Calculated properties

At the r²SCAN+SOC level, the (100) surface of SrScPt2Zn in I-4m2 (4.2 Å film) (remark: doubtful) shows a density of states within about 0.2 eV of the Fermi level of 0.718 states/eV per atom.